First-principles data

Q: What does r2SCAN+U give for WYBa2O6 [No. 12]?
A: The mean W spin magnetic moment including the spin polarization it induces is 1 μ_B.

Q: What does r2SCAN+rVV10 give for PaNd2Rb2Se6 [No. 12]?
A: The V/N is 34.5 A^3/atom.

Q: What does DFT (r2SCAN) give for HfTi2AlN [P4/mmm]?
A: The intensity reflection coefficient at 450 nm is 53 %, the intensity reflection coefficient at 550 nm is 52 %, the intensity reflection coefficient at 633 nm is 47 % and the intensity reflection coefficient at 650 nm is 45 %.

Task: estimate the r2SCAN+U result for Na2LiMnCO7P [No. 11].
Answer: V/N 11.8 A^3/atom

Task: estimate the DFT (r2SCAN) result for LaPtGa3 [I-4m2].
Answer: La 5d projected DOS at the Fermi level (states/eV per La atom) 0.62, La 4f projected DOS at the Fermi level (states/eV per La atom) 0.084, Pt 5d projected DOS at the Fermi level (states/eV per Pt atom) 0.29, Ga 4s projected DOS at the Fermi level (states/eV per Ga atom) 0.032 and Ga 4p projected DOS at the Fermi level (states/eV per Ga atom) 0.26

Task: estimate the r2SCAN+rVV10 result for SrSb2O4 [No. 12].
Answer: mean atoms-in-molecules (AIM) basin volume for Sr 16.8 Å³, mean atoms-in-molecules (AIM) basin volume for Sb 23.6 Å³ and mean atoms-in-molecules (AIM) basin volume for O 15.5 Å³

Q: What does DFT (r2SCAN) give for In13Pd6Yb2 [No. 12]?
A: The Yb 5d projected DOS at the Fermi level (states/eV per Yb atom) is 0.32, the Yb 4f projected DOS at the Fermi level (states/eV per Yb atom) is 0.98, the Pd 4d projected DOS at the Fermi level (states/eV per Pd atom) is 0.14, the In 5s projected DOS at the Fermi level (states/eV per In atom) is 0.047 and the In 5p projected DOS at the Fermi level (states/eV per In atom) is 0.22.

Q: What does DFT (r2SCAN) give for SnAu8Sb2 [No. 2]?
A: The Drude plasma energy ħΩ_p is 5.11 eV, the rms band velocity at the Fermi level is 7.56 ×10⁵ m/s, the ρλ is 15.2 ×10⁻¹⁶ Ω m², the lowest Drude plasma frequency is 4.55 eV, the largest principal value of ω_p is 5.63 eV and the ρλ product along the best axis is 12.7 ×10⁻¹⁶ Ω m².

Q: What does DFT (r2SCAN) give for RhRuSi2 [No. 8]?
A: The absorption cross section per unit volume of a small sphere in water from 400 to 700 nm is 10 μm²/μm³ and the absorption cross section per unit volume of a small sphere in water from 700 to 1350 nm is 5.6 μm²/μm³.

Task: estimate the r2SCAN shifted to the HSE06 gap result for ZnSnAsP [R3m].
Answer: refractive index in the long-wavelength limit 3.44, high-frequency dielectric constant 11.9, real part of the complex refractive index at 589 nm 4.03, birefringence in the long-wavelength limit 0.147, birefringence (λ = 589 nm) 0.913 and direct absorption onset at α = 1 μm⁻¹ 0.67 eV

Q: What does hybrid DFT (HSE06) give for Am5CeN6 [No. 12]?
A: The calculated energy gap is 0.00 eV.

Task: estimate the r2SCAN+U result for FeRbSbF6 [No. 1].
Answer: V/N 17.0 A^3/atom